* an antiparallel bilayer of MgI2 in AbC CbA stacking, sites lettered from the bottom, anions in capitals: rev-vdW-DF2 (remark: not checked against measurements; sensitive to the choice of valence shells) energy difference relative to the AbC AcB stacking configuration 68.65 meV per unit cell, interlayer distance between facing atomic planes 4.170 angstrom